Simulation summary

La$_{5}$S$_{6}$ (C2/m, no. 12)
functional: r2SCAN+rVV10
formation energy: -2.44 eV/atom

HfZr$_{4}$ (Imma, no. 74)
functional: r2SCAN
formation energy: 0.04 eV/atom

BaGaO(BO$_{3}$) (Pccn, no. 56)
functional: r2SCAN
formation energy: -2.68 eV/atom

Ni$_{6}$Si$_{5}$ (P2$_{1}$/m, no. 11)
functional: r2SCAN
formation energy: -0.46 eV/atom

Fr$_{5}$NbS$_{4}$Cl$_{2}$ (Amm2, no. 38)
functional: r2SCAN+rVV10
formation energy: -1.66 eV/atom

ScZrAg$_{6}$ (C2/m, no. 12)
functional: r2SCAN
formation energy: -0.08 eV/atom

MgAu10 (C2/m)
functional: r2SCAN
formation energy: -0.15 eV/atom

Zr$_{2}$As$_{2}$TeSe (Imm2, no. 44)
functional: r2SCAN
formation energy: -1.11 eV/atom